Computed values

Task: estimate the ωB97M-V//ωB97X-D3(BJ) result for the gas-phase dissociation TaEtCl⁻ → TaEt + Cl⁻ (remark: not checked against measurements; a ground state's spin is unsure).
Answer: dissociation energy at 0 K 2.37 eV

Q: What does r²SCAN give for wz-GaN:Ca,Hf with 16.7% Ca and 16.7% Hf as percentages of all cation sites ((0001) film, in-plane biaxial strain +2%, a single quasi-random Ga$_{32}$Ca$_8$Hf$_8$N$_{48}$ configuration) (remark: the same calculation in HSE06 missed its lab check)?
A: The theoretical band gap (counting any defect levels) is 1.58 eV.

Task: estimate the r2SCAN with semicore states result for a Zn atom (bonded to 5 O at 1.96 to 2.27 Å) in amorphous In-Ga-Zn oxide (In:Ga:Zn = 5:1:6) (defect-free, quenched sample 1) (remark: such values missed their lab check; a learned potential made the glass; the sign means little, as η is near 1).
Answer: ⁶⁷Zn C_Q -25.0 MHz

Q: What does rev-vdW-DF2 give for copper atom replacing selenium in a free-standing 2H-MoSe$_2$ monolayer (remark: not checked against measurements)?
A: The formation energy when neutral (from fcc Cu and solid Se) is 3.26 eV.

Q: What does TASK on r2SCAN geometries give for SiC (polytype 4H, P63mc) with 3.8×10²⁰ cm⁻³ of As impurities at 0.781% occupancy of the C sublattice (neutral dopant in a periodic supercell, hexagonal site with 4 Si neighbors, undoped r2SCAN lattice parameters, 3m site symmetry, without SOC) (remark: not checked against measurements; another form is close in energy, and other methods may prefer it)?
A: The rigid-band E$_F$ − E$_{CBM}$ of the pure host at equal electron concentration is 0.245 eV and the density of states at E$_F$ with the host bands unperturbed and E$_F$ shifted to give the same electron concentration is 3e+21 per eV per cm³.

Task: estimate the harmonic transition-state theory on RPBE//rev-vdW-DF2 result for the reaction Ir(hfac)(CO)2* → Ir(CF3C(O)CC(CF3)O)(CO)2* + H* on Ir(211) (hfac: hexafluoroacetylacetonate).
Answer: log10 of the rate constant of the forward reaction in s⁻¹ at 200 °C -3.2, log10 of the rate constant of the forward reaction in s⁻¹ at 300 °C -0.2, log10 of the rate constant of the forward reaction in s⁻¹ at 400 °C 1.8, log10(k$_{rev}$/s⁻¹) at 300 °C, per site at unit coverages -2.4 and log10 of the reactive sticking coefficient at 300 °C -4.0

Task: estimate the dielectric-dependent r2SCAN hybrid on r2SCAN geometries result for Sn substituting for Si at the 90° Shockley partial in silicon (Fd$\bar{3}$m, #227) (Burgers vector 1/6⟨112⟩, line along ⟨110⟩, glide plane (111), core structure: glide set, with the single-period reconstruction, one defect per 15.4 Å of line) (remark: the same calculation in r2SCAN missed its lab check).
Answer: E$_b$ to the dislocation (q = 0, E$_b$ > 0 attractive) 0.49 eV

Task: estimate the scalar-relativistic r2SCAN result for the In–Te pair (neutral atoms, isolated) (lowest unrestricted SCF solution located).
Answer: twice the total spin projection (2S_z) at 1.4 Å 1, twice the total spin projection (2S_z) at 1.5 Å 1, twice the total spin projection (2S_z) at 1.6 Å 1, twice the total spin projection (2S_z) at 1.8 Å 1, twice the total spin projection (2S_z) at 2 Å 1 and twice the total spin projection (2S_z) at 2.2 Å 1